Simulation summary

We ran r2SCAN on the (110) surface of RhO2 (space group P42/mnm) (ending in O over Rh2O2) and found that its atom-projected moment m of the Rh atoms closest to the surface is 0.20 μB.
When the (100) facet of GdAgSe2 (space group I4_1md) (outermost layer GdAgSe2, subsurface GdAgSe2) is calculated with r2SCAN+rVV10, the atom-projected moment m of the Gd atoms closest to the surface is 6.97 μB.